crystal & symmetry & theory & real part of the dielectric function at 633 nm & optical dielectric constant (imaginary part, 633 nm) \\
\hline
Heusler AlNbNi$_2$ & - & r²SCAN & 9.5 & 16 \\
CuIn4 & P4/mmm & r²SCAN & -31 & 22 \\
Ca4IrAg & C2/c & r²SCAN & -6.2 & 10 \\
AuPd$_2$Zr$_2$ & Cmcm & r²SCAN & 5.4 & 13 \\